Computed values

Formula  Symmetry  Case  Theory  Remark  Result
gaseous SnH2(C2H4)  -  name: (ethylene)dihydridotin  binary-encounter-Bethe (BEB) theory on Hartree-Fock orbitals with an ωB97M-V threshold  not checked against measurements  total ionization cross section at an incident electron energy of 70 eV 10.6 Å²; total ionization cross section at an incident electron energy of 100 eV 9.78 Å²; total ionization cross section at an incident electron energy of 200 eV 7.25 Å²; total ionization cross section at an incident electron energy of 500 eV 4.05 Å²; total ionization cross section at an incident electron energy of 1000 eV 2.41 Å²
gas-phase reaction Zn(iBu)Cl → ZnHCl + Me2C=CH2  -  -  r2SCAN-D4//PBE0-D3(BJ)  not checked against measurements  ΔH(298 K) of reaction 95.5 kJ/mol
β-Si3N4  P63/m  interstitial Ti, charge +2, spin 1, about S6 symmetry, nucleus: N with 3 Si at 1.73 to 1.75 Å, 3.25 Å from the atom with the most spin, mean of 6 alike  PBEsol on HSE06 geometries  -  isotropic part of the nitrogen-14 hyperfine tensor 0.80 MHz; ¹⁴N anisotropic hyperfine constant b (A∥ = a + 2b) 0.32 MHz; quadrupolar coupling constant CQ for nitrogen-14 -2.02 MHz; spin density integrated over the atom's Voronoi cell 0.012 electrons
gas-phase elimination of the SiH3⁻ anion from Se(SiH3)2⁻ to leave Se(SiH3)  -  -  ωB97M-V//ωB97X-D3(BJ)  not checked against measurements; the ion is at best metastable  0 K dissociation energy 1.78 eV
amorphous oxide with a metal composition of In:Ga:Zn = 5:1:3  -  H atom (of a hydroxyl; nearest O at 1.005 and 1.68 Å; its O has In at 2.21 Å (which has 6 O), In at 2.33 Å (6 O), In at 2.44 Å (5 O)) at interstitial H (charge +1; as a hydroxyl; nearest metals In at 2.5 Å, In at 2.6 Å, In at 2.7 Å, In at 2.7 Å and In at 3.0 Å)  DFT (r2SCAN)  such values missed their lab check, which had only other elements; a learned potential made the glass  ²H QCC (C_Q) 0.180 MHz; EFG tensor asymmetry 0.10
gas-phase ion-pair formation e⁻ + Si(O)MeF → SiMeF⁺ + O⁻ + e⁻  -  -  r2SCAN-D4//ωB97X-D3(BJ)  not checked against measurements  thermochemical threshold at 0 K 13.43 eV
Si4O5N2 with an amorphous structure  -  one Ne atom, at rest in the deepest energy well of a single cell, centered 3.2 Å from the closest atom of the undisturbed matrix, with a closest contact of 3.20 Å between Ne and O  r2SCAN+rVV10  a learned potential made the glass  net Bader charge of the neon atom -0.02 e; max. glass-atom displacement 0.01 Å; strain energy stored in the glass 0.00 eV
one hydrogen atom introduced into the amorphous MoN structure  -  averaged over cells  r2SCAN on a learned potential's geometries  a learned potential made the glass; too high, as those sites weren't relaxed in DFT  median energy of its other sites above the most stable 1.35 eV